Calculated properties

hexagonal lanthanum sesquioxide in P-3m1, No. 164, Sr replacing La (SrLa) by DD-RSH-CAM -> Δr(Sr) from the lattice site, q = +2 0.19 Å